Compound; Space group; Case; Functional; Remark; Result
cubic Ag; #225; atomic sulfur adsorbed on the (111) surface, unreconstructed vicinal (332), close-packed B-type steps (triangular microfacet), terrace width 13.2 Å, one S per 8.6 Å of step length, S at a step site bound to 1 step-foot, 2 step-edge and 2 terrace Ag; r2SCAN+rVV10 on rescaled PBEsol geometries; not checked against measurements; energy relative to its best terrace site -0.26 eV
wurtzite-type ZnO with magnesium substituted on 66.7% of the cation sites; -; (0001) film, equibiaxial strain -2%, one SQS realization, cell contents Mg₃₂Zn₁₆O₄₈; r2SCAN+rVV10; -; "density 3.895 g/cm³; effective polar phonon frequency (perpendicular to c) 499 cm-1; effective polar phonon frequency (along c) 463 cm-1"
the aqueous oxidation of the Si-H bond of Si(SiH3)2(OH)-H (a cluster model of silicon) by peracetic acid; -; 3 further explicit waters, etchant at 1 mol/L, multistep oxidation; ωB97M-V/SMD//B3LYP-D4; this method missed its lab check; Gibbs energy of the product complex relative to the separated reactants (25 °C) -423.3 kJ/mol
2H-WS2 (P63/mmc) with Nb on 3.12% of the W sites (5.7×10²⁰ cm⁻³); -; bulk layered crystal, periodic array of neutral dopants, at the undoped r2SCAN+rVV10 lattice, no spin-orbit coupling; LAK on r2SCAN+rVV10 geometries; the same calculation in HSE06 missed its lab check; computed change in the band gap on doping (between the host-like band edges) -0.039 eV
ferroelectric HfO₂ (space group Pca2_1) with aluminum on 12.5% of the cation sites filling contiguous a-normal cation layers in succession and compensated by vacancies on 3.12% of the oxygen sites; -; zero stress, Hf₂₈Al₄O₆₂ supercell, homogeneous switching via Pbcm with O atoms crossing the cation planes; r2SCAN+rVV10; -; "mean travel of the anions relative to the cations 0.869 Å; effective charge of an anion over its travel -2.01 e"
fluorinated MgO(111), with 13.1 bridging F per nm²; -; "surface Mg atom (bonded to 3 F and 2 O, and to O of the adsorbate; 0.6 Å below the adsorbate-free surface's top heavy atom; one of 3 alike) beside adsorbed atomic O, coverage = 1.09/nm2"; r2SCAN on r2SCAN+rVV10 geometries; a bond of the surface opens; "Bader charge of Mg (ground state) 1.69 e; Bader charge of Mg (with the core hole, counting its charge) 2.35 e"
AlN; -; Cr replacing Al, charge state +1, 2 unpaired electrons, free-carrier scattering neglected, defect concentration 1 × 10²⁰ cm⁻³, T = 300 K, RTA; PBEsol (partly with r2SCAN force constants) + T-matrix and Boltzmann transport; "the same calculation in r2SCAN missed its lab check on dopants that give free carriers; the defect's scattering is probably a little low; leaves out scattering by the defect's spin or reorientation"; "phonon frequency (below which 50% of the heat is carried) 3.7 THz; phonon mean free path (below which 50% of the heat is carried) 430 nm"
TiO₂ (anatase, 16 f.u.) with Ti partially replaced by 1 Ga and 1 P; -; relaxed to zero stress, lowest-energy configuration sampled, SG P1, axes as in ideal anatase, a ≤ b; PBEsol on r2SCAN+rVV10 geometries; this method missed its lab check; "optical permittivity along a 6.49; optical permittivity along b 6.09; optical permittivity along c 5.71"
amorphous oxide of In and Ga in the atomic ratio 1:1; -; "In atom (neighbours O at 2.08, 2.14, 2.26, 2.33 and 2.41 Å; H at 1.78 Å; nearest metal Ga at 2.92 Å; 1.78 Å from the defect) at interstitial H (charge -1; as H on metal; nearest metals In at 1.8 Å, Ga at 2.1 Å, In at 2.3 Å, Ga at 3.3 Å and In at 3.4 Å)"; r2SCAN; "not checked against measurements; a learned potential made the glass; usually not the lowest form at this charge; without the cell's charged background, about 0.2 eV higher per unit of positive charge; with the core hole its sign may differ"; "initial-state In 1s binding-energy shift (relative to its element's mean in the defect-free film) -0.24 eV; initial-state In 1s binding-energy shift (relative to the same atom without the defect) -0.63 eV"
lone Mn adatom on the bare (001) facet of tetragonal W₂N (isotypic with β-Mo₂N); -; -; r2SCAN+rVV10; "this method missed its lab check on barriers; the adatom is metastable, as it's lower once it enters or rearranges the surface; the slab's magnetism may be an artefact; the surface is metastable, as it has a lower form"; hopping diffusion barrier in the easiest direction 0.551 eV
TiO₂ in the rutile structure with Al on 2 of the Ti sites and 1 O site left vacant in 8 formula units; -; (110) layer lattice-matched by strain to MoO₂, lowest in energy of the arrangements tried, space group P1, parent rutile cell axes with a ≤ b, single domain under constant strain at 0 K; r2SCAN+rVV10 with PBEsol's Born charges and ε∞; "this method missed its lab check; the cell is polar, so this may be a frozen ferroelectric's response; undoped rutile TiO2 comes out much too soft"; "permittivity between fields of ±1 MV/cm (normal to the film) 65.4; polarization induced by 1 MV/cm (normal to the film, in the stiffer sense) 4.36 μC/cm²; energy density stored at 1 MV/cm (normal to the film, in the stiffer sense) 2.02 J/cm³"
otherwise H-terminated Si₀.₅Ge₀.₅(001)-(2×1); -; reaction SiHCl3(g) → SiHCl2* + Cl* (dissociative adsorption) at the two atoms of one dimer (bare Si and bare Si), 2.46 nm² slab cell; RPBE//r2SCAN+rVV10; "not checked against measurements; one random arrangement of the alloy"; "adsorption energy before reaction (negative if bound) 0.28 eV; reaction energy (from the separated reactants to the product) -1.46 eV"